compound & space group & method & formation enthalpy [eV per atom] \\
\hline
Nb2SiS10 & P21212 & r²SCAN+rVV10 & -0.74 \\
Ba4MgGe2N6 & Fddd & r2SCAN & -0.75 \\
La2Zn2Ge & C2/m & r2SCAN & -0.58 \\
SrCaY2In4 & R-3m & r2SCAN & -0.54 \\